[HSE06] YHOS (010) in P2₁/m, 5.8 Å film: separation of the film's two opposite outermost atomic planes = 5.309 Å, closest atom–atom distance = 0.960 Å
[HSE06] V₄SbSe₈ (001) in F4̄3m, 5.1 Å film: magnetic moment = 0.59 μB/atom
[r²SCAN] ZrTiSeTe₃ in Pm, Al_Ti, 1 in 4 (remark: doubtful: it includes the strain energy of another functional's geometry): ΔE_sub = 1.74 eV
[HSE06] Zr4C3O in Cmmm, F substituting for O, 1 in 4 (remark: doubtful: it includes the strain energy of another functional's geometry): ΔE_sub = 1.31 eV
[r²SCAN] Hf₂Sb (001) in I4/mmm, 9.4 Å film: ⟨dNN⟩ = 2.988 Å, separation of the film's two opposite outermost atomic planes = 7.671 Å, closest atom–atom distance = 2.980 Å
[PBEsol] BaAlSiF (100) in P4/nmm, 12.6 Å film: surface formation energy = 0.75 J m⁻²
[PBEsol] SrPd₂As₃P in Imm2 (remark: doubtful: the cell and its end members may not have kept one structure): SrPd₂P₄–SrPd₂As₄ mixing energy (I4/mmm endmembers as reference) = 14.53 meV/atom
[r2SCAN+rVV10] InSb5Te9 in Cm: calculated energy gap between occupied and unoccupied states = 0.100 eV
[PET-OMat-S (machine-learned potential)] TiRh3 in Pm-3m, Au substituting for Rh, 1 in 24: ΔE_sub = 0.32 eV
[PET-OMat-S (machine-learned potential)] MoVSe₂Te₂ in P3m1, Cr_V, 1 in 4 (remark: doubtful: it includes the strain energy of another functional's geometry): ΔE_sub = 0.57 eV
[HSE06] Ag6InAl in P4/mmm, neutral Ag vacancy (next to 8 Ag and 4 Al), 32-atom cell: density of states N(E) averaged over approximately EF ± 0.4 eV = 0.281 states/eV per atom
[r²SCAN] BaScP in P4/nmm: heat of formation = -1.11 eV atom⁻¹
[PBEsol] Hf₅ZrC₆ in P3̄m1, neutral Hᵢ, 36-atom cell, from the pure elements: defect formation energy = 0.57 eV
[PBEsol] MgNi₃ in P6₃/mmc: density of states N(E) averaged over approximately EF ± 0.2 eV = 0.978 states/eV per atom, DOS spin polarization near EF = -54.72 %, maximum site-projected spin moment = 0.408 Bohr magnetons
[PBEsol] Ag₄In in I4/m: c33 = 121.6 GPa, c44 = 48.09 GPa, Voigt-Reuss-Hill Poisson ratio ν_VRH = 0.392
[r²SCAN] NbNi2Te2Se in P-1, neutral Se-on-Nb antisite, 36-atom cell: density of states N(E) averaged over approximately EF ± 0.4 eV = 0.579 states/eV per atom
[N12-SX] Sc4S5Se in C2/m, (010) surface, 3.7 Å film: electron affinity = 3.93 eV
[r²SCAN] FeB (100) in Cmcm, 4.2 Å film (remark: doubtful): E_vac − EF = 4.56 eV [experiment: FeB (Pnma): work function = 3.6 eV]
[r2SCAN+rVV10] HfMn₂P₂ (100) in I4/mmm, 5.7 Å film: E_vac − EF = 4.41 eV
[LDA] AgAlTe2 in I-42d, Ga substituting for Al, 1 in 8: calculated widest gap in the density of states around EF = 0.995 eV, calculated energy gap between occupied and unoccupied states = 0.995 eV [experiment: undoped AgAlTe2 (chalcopyrite, I-42d): band gap = 2.2 eV]
[mBEEF] AlCl₃, Zn_Al in a sheet, 1 in 8 (remark: doubtful: it includes the strain energy of another functional's geometry): ΔE_sub = 4.32 eV
[PET-OMat-S (machine-learned potential)] TiMoCo₆ in P4/mmm, Fe_Co (next to 8 Co, 2 Mo and 2 Ti), 1 in 24: ΔE_sub = 0.21 eV
[PBEsol] hexagonal MnCoGe in P6₃/mmc, Ga_Ge, 1 in 12: ΔE_sub = 0.10 eV
[rVV10] TiRe₂S₃Se₃ in Cm (remark: doubtful: the gap is so narrow that the bands may be crossed or inverted): calculated Eg = 0.11 eV
[PBEsol] Pt₄Cu₅Al (100) in P1̄, 8.4 Å film: density of states N(E) averaged over approximately EF ± 0.2 eV = 0.413 states/eV per atom
[r2SCAN0] La₂HfO₅ in Cmcm, neutral V_Hf, 48-atom cell: calculated energy gap between occupied and unoccupied states = 2.795 eV, total spin magnetic moment of the cell = 4 Bohr magnetons, maximum site-projected spin moment = 0.754 Bohr magnetons
[vdW-DF3-opt1] VMoP₂ (101̄0) in P3̄m1, 10.9 Å film (remark: doubtful: it includes the strain energy of another functional's geometry): surface formation energy = 1.99 J m⁻²
[r2SCAN+rVV10] TaS2 in R-3m, Ge substituting for S (site 1 of 2), 6.25% Ge: a = 3.368 Å, lattice parameter c = 36.07 Å, mean dopant-site bond length (CN = 3) = 2.611 Å, atomic volume change ΔΩ/Ω0 = 0.082 %
[HSE06] AgCu₃, thin (110)-oriented layer, about 8 Å thick ({100} on the underlying cubic axes), with In for the outermost Ag: E_vac − EF = 4.38 eV
[vdW-DF-cx] Ti₆CuNi in P4/mmm: calculated Eg = 0.00 eV
[PBEsol] Ta₂W₂C₃Si (010) in C2/m, 4.6 Å film: ⟨dNN⟩ = 2.154 Å, separation of the film's two opposite outermost atomic planes = 3.828 Å, closest atom–atom distance = 2.077 Å
[r2SCAN+D3(BJ)] CaAgSeCl in R3̄m: a = 4.262 Å, lattice parameter c = 36.87 Å